- Re2S3Se, sheet: r2SCAN (remark: doubtful) vacuum work function 4.4 eV
- V2O2ClBr, 2D form, +1.6% in-plane biaxial strain: PBE (remark: doubtful) vacuum work function 5.1 eV
- Mo3ReS8 (molybdenum rhenium sulfide), 2D form, -1% in-plane biaxial strain: PBE vacuum work function 4.2 eV
- VZrS2Se2, 2D form: PBEsol vacuum work function 5.5 eV
- niobium dioxide, 2D form: PBE vacuum work function 7.0 eV
- FeCa2O3Cl, 2D form: PBEsol vacuum work function 4.8 eV
- SnIn2Te4 (tin indium telluride), 2D form: PBE vacuum work function 5.0 eV
- ReMoS4 (rhenium molybdenum sulfide), 2D form: PW91 vacuum work function 4.5 eV
- VAsCl, 2D form, lattice fixed to that of VAsBr: PBEsol (remark: doubtful) vacuum work function 5.0 eV
- TaS2, sheet: BLYP vacuum work function 5.6 eV
- NbWTe4 (niobium tungsten telluride), 2D form: PBE vacuum work function 5.0 eV
- TaWS3Se, 2D form: PBEsol (remark: doubtful) vacuum work function 5.8 eV
- ZrPtSe3Te, sheet: LDA (remark: doubtful) vacuum work function 4.7 eV
- ReMo2S5Se, 2D form, +2% uniaxial strain along the shortest lattice vector: PBEsol (remark: doubtful) vacuum work function 4.3 eV
- GaInSTe2, 2D form, lattice fixed to that of InSbSTe2: PBE (remark: doubtful) vacuum work function 5.3 eV
- cobalt ditelluride, 2D form: PBEsol vacuum work function 4.9 eV
- titanium trifluoride, 2D form, -1% in-plane biaxial strain: WC vacuum work function 4.7 eV
- niobium diselenide, 2D form: PBEsol vacuum work function 5.0 eV
- BiFeSbTe4, 2D form: PBEsol vacuum work function 4.4 eV
- ZrSeTe, 2D form, uniaxially strained in-plane by -2%, normal to a shortest lattice vector: r2SCAN vacuum work function 4.9 eV
- HfMoS4 (hafnium molybdenum sulfide), 2D form, +2.25% in-plane biaxial strain: LDA vacuum work function 6.4 eV
- GaSbSeTe2, 2D form: r2SCAN vacuum work function 5.0 eV
- MoVSeTe3, 2D form, +2.4% in-plane biaxial strain: PBE (remark: doubtful) vacuum work function 5.1 eV
- CrSe2, sheet: r2SCAN vacuum work function 6.1 eV